{"formula": "ZrTi₃As₂", "sg": "I4/mmm", "xc": "GGA-PBEsol", "formation energy per atom [eV atom⁻¹]": -1.0}
{"formula": "TiRhGa", "sg": "F-43m", "xc": "r²SCAN, for the best-conducting or the mean polarisation", "lowest plasmon energy (best-conducting or mean polarization) [eV]": 14.49}
{"formula": "V₂MoO₈", "sg": "Pmn2₁", "xc": "r2SCAN meta-GGA", "remark": "without LO-TO splitting", "ω_max(Γ) [cm-1]": 1022}
{"formula": "ScOCl", "sg": "R-3m", "xc": "r2SCAN meta-GGA", "computed band gap E_g [eV]": 4.0}
{"formula": "CsNaAc₂O₄", "sg": "P3m1", "xc": "GGA-PBEsol", "density ρ [g/cm^3]": 7.10}
{"formula": "Y₆C₃I₇", "sg": "Cm", "xc": "r²SCAN+rVV10", "density ρ [g/cm^3]": 5.36, "ΔE vs. competing phases [meV/atom]": 16, "energy of cohesion [eV atom⁻¹]": 4.95, "density of states at the Fermi level [per eV per atom]": 0.21}
{"formula": "monoclinic Cu2SiS3", "sg": "Cc", "xc": "r2SCAN meta-GGA", "maximum eigenvalue of the hole effective-mass tensor [mₑ]": 2.82, "splitting between the top two valence bands at the VBM [eV]": 0.13, "minimum CB to CB+1 separation ΔE_min around the CBM [eV]": 0.54, "minimum splitting between the top two valence bands near the VBM [eV]": 0.06}
{"formula": "Sc₂GaO₃(BO₃)", "sg": "P2₁/m", "case": "temperature: 300", "xc": "r2SCAN meta-GGA", "four-phonon (4ph) share of scattering among the phonons responsible for heat transport at room temperature from the Peierls–Boltzmann equation in r2SCAN [%]": 5, "phonon MFP at 50% of cumulative κ_L at room temperature from the Boltzmann transport equation with r2SCAN [nm]": 41.5}
{"formula": "Rb₂SeCl₆", "sg": "Fm-3m", "xc": "a fit to the RPA's screening (on r²SCAN's bands)", "inverse range of the dielectric screening [Å⁻¹]": 1.25}
{"formula": "alpha-Al2O3", "sg": "R-3c", "xc": "HSE06, on the structure from r²SCAN, of the electrons alone, at long wavelengths", "refractive index from the HSE06 hybrid functional": 1.745, "birefringence at the HSE06 level": 0.007, "observed": "refractive index 1.77 (corundum, 298 K), size of the birefringence 0.008 (sapphire, single crystal, at 1053 nm)"}
{"formula": "Li₂Mg₂HgCd₅", "sg": "P2₁/m", "xc": "r²SCAN, from the optical spectrum", "conduction-electron plasma energy [eV]": 6.41}
{"formula": "half-Heusler LuPdBi", "sg": "F-43m", "xc": "r2SCAN meta-GGA", "width of the photon-energy interval showing hyperbolic behaviour [eV]": 0.00, "chroma C*": 3, "CIELAB L*": 73, "red–green coordinate a*": 0.00, "CIE 1976 colour parameter b*": -3, "solar absorptance of a flat surface [%]": 55}
{"formula": "Mg₂ZnIn", "sg": "P4/mmm", "xc": "GGA-PBEsol", "magnetic moment [μB/atom]": 0.0}
{"formula": "Rb₂Zn₂TeS₄", "sg": "C2/m", "xc": "r²SCAN+rVV10", "formation energy per atom [eV atom⁻¹]": -0.9}
{"formula": "Mg₂CdMoO₆", "sg": "R3", "case": "gap: HSE06, wavelength: 589, thickness: 500", "xc": "r²SCAN with independent particles and HSE06's gap", "high-frequency dielectric constant ε_∞ in the independent-particle approximation": 5.01}
{"formula": "CuTaCl₆", "sg": "R-3", "xc": "HSE06 hybrid DFT", "computed smallest direct gap [eV]": 2.23}
{"formula": "SrAl₂As₂", "sg": "P6₃/mmc", "xc": "r²SCAN+rVV10", "magnetic moment [μB/atom]": 0.0}
{"formula": "IrO₂Cl", "sg": "Cmcm", "xc": "r2SCAN meta-GGA", "density ρ [g/cm^3]": 6.30, "ΔE vs. competing phases [meV/atom]": 145, "energy of cohesion [eV atom⁻¹]": 4.12, "density of states at the Fermi level [per eV per atom]": 0.63}
{"formula": "ThB12", "sg": "Fm-3m", "xc": "r2SCAN meta-GGA", "incompressibility [GPa]": 235}
{"formula": "beta1-NiZn", "xc": "r2SCAN meta-GGA", "smallest principal value of the phonon-limited resistivity tensor at room temperature [uOhm cm]": 2.55, "ratio of the resistivity along the least conductive direction to that along the most conductive": 1.95, "Ziman resistivity ρ_e-ph at T = 77 K (r²SCAN) [uOhm cm]": 0.59, "temperature coefficient of resistivity (TCR) due to electron-phonon scattering at room temperature, calculated with r2SCAN [% per K]": 0.361, "Drude relaxation time at room temperature (r2SCAN) [fs]": 31.0, "unscreened plasma frequency ω_p from the r²SCAN functional [eV]": 6.47}
{"formula": "IrPS", "sg": "Pmn2₁", "case": "start: r²SCAN", "xc": "G0W0@r²SCAN", "minimum direct G0W0 band gap (r2SCAN starting point) [eV]": 2.29, "energy difference between the lowest direct and fundamental quasiparticle gaps (G₀W₀, r²SCAN starting point) [eV]": 0.42}
{"formula": "α-Hg₂MoO₄", "xc": "r²SCAN+rVV10", "formation energy per atom [eV atom⁻¹]": -1.4}
{"formula": "TiPN₃", "sg": "P2₁", "xc": "r2SCAN meta-GGA", "computed smallest direct gap [eV]": 1.95}
{"formula": "SbSeI", "sg": "C2/m", "xc": "r²SCAN+rVV10", "density ρ [g/cm^3]": 5.34, "energy of cohesion [eV atom⁻¹]": 2.66, "observed": "SbSeI (Pnma): density 5.88 g/cm³ (298 K, X-ray)"}